First-principles data

## hexagonal La2O3 [P-3m1], F on O's site, charge 0, spin 1/2, on the O site with 6 La at a mean 2.73 Å, about C3v symmetry, nucleus: La with 7 O at 2.35 to 2.73 Å, 3.88 Å from the atom with the most spin, mean of 3 alike
PBEsol on HSE06 geometries results
remark: hardly checked against measurements for such a metal; this charge is never the stable one; the defect's images may have set the spin's place; the orbital term is left out, and may be large; the isotropic part lacks core polarization
¹³⁹La isotropic hyperfine coupling constant: 2.88 MHz
lanthanum-139 axial hyperfine parameter b (with A∥ = a + 2b): -0.09 MHz